Computed values

crystal	symmetry	method	mass per unit volume [g/cc]	atomisation energy per atom [eV atom⁻¹]	DOS at EF [per eV per atom]
ScNiGa	P6̄2m	r2SCAN	6.26	4.51	0.80